Calculated properties

[HSEsol] rock-salt PbSe (Fm-3m): computed band gap = 0.77 eV; vs expt.: band gap = 0.26 eV (rocksalt, direct)